## KNaGe2As2 (P3m1), (11-20) surface, 3.8 Å film
r2SCAN meta-GGA results
surface energy: 0.4 J/m²

## Nb₂Si (niobium silicide) (I4/mcm, No. 140), (1 0 0)-oriented surface, 9.2 Å film
r2SCAN+SOC results
surface energy: 3.1 J/m²

## CaCo₄As₂ (calcium cobalt arsenide) (P4₂/mnm, No. 136), (0 0 1)-oriented surface, 9.0 Å film
r2SCAN meta-GGA results
surface energy: 1.5 J/m²

## MgPtIn intermetallic (F-43m, No. 216), (1 1 0)-oriented surface, 11.1 Å film
r2SCAN+SOC results
remark: doubtful: it includes the strain energy of another functional's geometry
surface energy: 1.0 J/m²

## Ti₂Al₃ intermetallic (I4/mmm, No. 139), (1 0 0)-oriented surface, 5.6 Å film
HSE06 hybrid DFT results
remark: doubtful: it includes the strain energy of another functional's geometry
surface energy: 1.5 J/m²

## NbV₂W₃Mo₆ intermetallic (Cmmm, No. 65), (0 1 0)-oriented surface, 4.7 Å film
r2SCAN+SOC results
remark: doubtful: it includes the strain energy of another functional's geometry
surface energy: 3.8 J/m²

## CdHg₃Se₂Te₂ (R3m, No. 160), (11-20)-oriented surface, 11.2 Å film
DFT-LDA results
remark: doubtful: it includes the strain energy of another functional's geometry
surface energy: 0.3 J/m²

## Ga₃AlBAs₅ (Imm2, No. 44), (1 0 0)-oriented surface, 5.8 Å film
r2SCAN+D3(BJ) results
surface energy: 1.0 J/m²

## GaBNP (P3m1, No. 156), (11-20)-oriented surface, 7.9 Å film
DFT-LDA results
remark: doubtful: it includes the strain energy of another functional's geometry
surface energy: 1.3 J/m²

## Pt5Cu (Cmmm), (010) surface, 17.4 Å film
PET-OMat-S (machine-learned potential) results
surface energy: 1.8 J/m²

## AgZn₂Ga intermetallic (P4/mmm, No. 123), (1 1 0)-oriented surface, 9.6 Å film
DFT-LDA results
remark: doubtful: it includes the strain energy of another functional's geometry
surface energy: 0.7 J/m²

## VW₃Cr₄ intermetallic (P4/mmm, No. 123), (1 1 0)-oriented surface, 10.5 Å film
SevenNet-l3i5 (machine-learned potential) results
surface energy: 3.5 J/m²

## Ir₂Co₂NiAl₅ intermetallic (P2/m, No. 10), (1 1 0)-oriented surface, 5.3 Å film
r2SCAN meta-GGA results
surface energy: 2.7 J/m²

## Mg4YCu2 (R-3m), (10-11) surface, 8.1 Å film
DFT (PBEsol) results
surface energy: 1.0 J/m²

## cadmium sulfide (CdS) (R3m, No. 160), (11-20)-oriented surface, 8.2 Å film
DFT (PBEsol) results
surface energy: 0.4 J/m²

## Pt₂AuCu intermetallic (R-3m, No. 166), (10-10)-oriented surface, 8.0 Å film
DFT (PBEsol) results
surface energy: 1.9 J/m²

## FeCo₈ intermetallic (I4/mmm, No. 139), (1 0 0)-oriented surface, 14.8 Å film
HSE06 hybrid DFT results
remark: doubtful: it includes the strain energy of another functional's geometry
surface energy: 2.5 J/m²

## Fe₄IrAl₅ intermetallic (P4/mmm, No. 123), (1 1 0)-oriented surface, 8.2 Å film
r2SCAN meta-GGA results
surface energy: 1.4 J/m²

## Cd₂HgO₃ (cadmium mercury oxide) (Imm2, No. 44), (0 1 0)-oriented surface, 21.7 Å film
r2SCAN meta-GGA results
surface energy: 0.9 J/m²

## TaPt intermetallic (P4/nmm, No. 129), (1 1 0)-oriented surface, 7.1 Å film
DFT (PBEsol) results
surface energy: 2.2 J/m²

## Hf2ZrIn3 (Cmmm), (010) surface, 6.6 Å film
HSE06 hybrid DFT results
remark: doubtful: it includes the strain energy of another functional's geometry
surface energy: 1.5 J/m²

## strontium trisulfide (SrS₃) (P-42₁m, No. 113), (1 0 0)-oriented surface, 16.6 Å film
HSE06 hybrid DFT results
surface energy: 0.3 J/m²

## AgAlSe2 (R-3m), (10-10) surface, 5.4 Å film
DFT (PBEsol) results
surface energy: 0.7 J/m²

## MgTi₂Nb intermetallic (P4/mmm, No. 123), (1 1 0)-oriented surface, 4.7 Å film
r2SCAN+SOC results
surface energy: 1.7 J/m²

## YMn₂B₂ (yttrium manganese boride) (I4/mmm, No. 139), (1 0 0)-oriented surface, 3.4 Å film
r2SCAN meta-GGA results
remark: doubtful: it includes the strain energy of another functional's geometry
surface energy: 1.9 J/m²

## KN3 (R-3m), (10-10) surface, 10.7 Å film
mBEEF results
remark: doubtful: it includes the strain energy of another functional's geometry
surface energy: 0.4 J/m²

## Ag₈Ge (silver germanide) (I4/mmm, No. 139), (1 0 0)-oriented surface, 8.6 Å film
r2SCAN+SOC results
remark: doubtful: it includes the strain energy of another functional's geometry
surface energy: 1.0 J/m²

## MgAg₈In₂ intermetallic (C2/m, No. 12), (1 0 0)-oriented surface, 13.9 Å film
DFT (PBEsol) results
surface energy: 1.0 J/m²

## MoSi2-type OsAl₂, (0 0 1)-oriented surface, 4.1 Å film
rSCAN results
surface energy: 2.1 J/m²

## CaLa₂Ni₄Ga₂ intermetallic (C2/m, No. 12), (0 1 0)-oriented surface, 6.2 Å film
HSE06 hybrid DFT results
remark: doubtful: it includes the strain energy of another functional's geometry
surface energy: 1.2 J/m²

## lead metastannate (PbSnO₃) (R-3, No. 148), (11-20)-oriented surface, 5.5 Å film
HSE12s+SOC results
remark: doubtful: it includes the strain energy of another functional's geometry
surface energy: 0.7 J/m²

## Ba₂Pt₂Al intermetallic (R-3m, No. 166), (10-10)-oriented surface, 7.5 Å film
DFT (PBEsol) results
surface energy: 0.8 J/m²